Compound; Symmetry; Functional; Result
NiPd₅Si₃; Amm2, no. 38; MACE-MPA-0 (machine-learned potential); "Hill-averaged shear modulus G_H 39.59 GPa; VRH-averaged elastic modulus E 110.0 GPa; frequency of the highest optical mode at Γ in the computed cell 378.5 cm-1; Poisson's ratio from the Hill-averaged bulk and shear moduli 0.389; speed of sound (longitudinal, polycrystalline) 4.957 km/s; speed of sound (shear waves, polycrystal) 2.111 km/s"
Pb₃Se₂S; Cmcm, no. 63; r²SCAN; "Hill-averaged shear modulus G_H 24.72 GPa; VRH-averaged elastic modulus E 63.98 GPa; ΔH_mix relative to PbS (P63/mmc) and PbSe (P63/mmc) 5.016 meV atom⁻¹; Poisson's ratio from the Hill-averaged bulk and shear moduli 0.294; speed of sound (longitudinal, polycrystalline) 3.303 km/s; speed of sound (shear waves, polycrystal) 1.783 km/s"
Cs2Ca2PAs; P4mm; GGA-PBEsol; "Hill-averaged shear modulus G_H 12.06 GPa; VRH-averaged elastic modulus E 30.77 GPa; elastic stiffness constant C11 47.76 GPa; elastic stiffness constant C12 7.72 GPa"
Sr2Mg2ZnAu3Ga4; Cm; MACE-MPA-0 (machine-learned potential); "Hill-averaged shear modulus G_H 27.87 GPa; VRH-averaged elastic modulus E 71.80 GPa; frequency of the highest optical mode at Γ in the computed cell 205.8 cm-1; ΔH_mix relative to SrMgZn₂Ga₂ (P3̄m1) and SrMgAu₂Ga₂ (P3̄m1) -1.335 meV atom⁻¹; Poisson's ratio from the Hill-averaged bulk and shear moduli 0.288; speed of sound (longitudinal, polycrystalline) 3.559 km/s"
AgAu₇CuSn₂; Cm, no. 8; PET-OMat-S (machine-learned potential); "Hill-averaged shear modulus G_H 15.03 GPa; VRH-averaged elastic modulus E 42.78 GPa; frequency of the highest optical mode at Γ in the computed cell 167.9 cm-1; Poisson's ratio from the Hill-averaged bulk and shear moduli 0.423; speed of sound (longitudinal, polycrystalline) 2.836 km/s; speed of sound (shear waves, polycrystal) 1.036 km/s"
La₃Ir₃Ga₂; Cmcm, no. 63; PET-OMat-S (machine-learned potential); "Hill-averaged shear modulus G_H 20.47 GPa; VRH-averaged elastic modulus E 56.73 GPa; Poisson's ratio from the Hill-averaged bulk and shear moduli 0.386; speed of sound (longitudinal, polycrystalline) 3.256 km/s; speed of sound (shear waves, polycrystal) 1.403 km/s; elastic Debye temperature θ_D 166.9 K"
GaAl₃BAs₅; Imm2, no. 44; PET-MAD-S 1.6 (machine-learned potential); "Hill-averaged shear modulus G_H 49.36 GPa; VRH-averaged elastic modulus E 121.5 GPa; Poisson's ratio from the Hill-averaged bulk and shear moduli 0.230; Vickers hardness H_V from an empirical formula 7.454 GPa; speed of sound (longitudinal, polycrystalline) 5.759 km/s; speed of sound (shear waves, polycrystal) 3.410 km/s"
NbW3Co3NiGe4; Pm; SevenNet-0 (machine-learned potential); "Hill-averaged shear modulus G_H 34.68 GPa; VRH-averaged elastic modulus E 98.58 GPa; frequency of the highest optical mode at Γ in the computed cell 271.8 cm-1; Poisson's ratio from the Hill-averaged bulk and shear moduli 0.421; speed of sound (longitudinal, polycrystalline) 4.678 km/s; speed of sound (shear waves, polycrystal) 1.723 km/s"